First-principles data

| formula | space group | case | functional | result | observed |
|---|---|---|---|---|---|
| monoclinic RbCaPS$_4$ | P2$_1$/m | - | r2SCAN | volume per atom 26.2 Å³/atom | - |
| MoF3 | R-3c | - | r2SCAN+U | density ρ 4.48 g/cc; energy relative to the most stable decomposition products -287 meV/atom | density = 4.64 g/cm³ (VF3 type, rhombohedral, powder, directly observed density, not X-ray) |
| Sr3RuO6 | P21/c | - | r2SCAN | volume per atom 14.6 Å³/atom | - |
| Mo6ZnSi | Pm-3 | - | r2SCAN+DMFT at 600 K with a fixed double counting | minimum of the magnetic-ion character at the VBM and at the CBM (DMFT, 0 if gapless or if the gap is set by a wide band) 0.00 % | - |
| chalcopyrite NaPN2 | I-42d | - | r2SCAN | elastic shear modulus 93 GPa; elastic modulus (E) 229 GPa | - |
| tetragonal MgNi$_2$F$_6$ | P4$_2$/mnm | transition: Néel | HSE06 fit to orders | mean-field Néel temperature T_N from HSE06 energy mapping 29 K; HSE06 Weiss constant from a fit to ordered spin states -31 K; magnon bandwidth from HSE06 energy mapping 9 meV; magnon velocity from HSE06 energy mapping 2.3 km/s | - |
| Mo4N3 | P63/mmc | - | r2SCAN | volume per atom 10.9 Å³/atom | - |
| rhombohedral Cs$_2$Ba(SeO$_3$)$_2$ | R-3m | - | r2SCAN | formation energy per atom -1.77 eV/atom | - |
| C14 TiZn2 | P63/mmc | (11-22) surface | r2SCAN | surface energy per unit area 1.74 J m⁻² | - |
| orthorhombic Sc$_6$Ni$_2$Pd | Immm | double counting: fixed, bands: r2scan, kelvin: 600 | r2SCAN+DMFT at 600 K with a fixed double counting | minimum of the magnetic-ion character at the VBM and at the CBM (DMFT, 0 if gapless or if the gap is set by a wide band) 0.00 % | - |
| orthorhombic PrMg$_2$Ni | Cmcm | - | r2SCAN | density ρ 4.71 g/cc; energy relative to the most stable decomposition products -3 meV/atom; density of states at the Fermi energy 0.60 per eV per atom | - |
| CaMg4Pd2 | P42/mnm | - | r2SCAN | volume per atom 21.0 Å³/atom | - |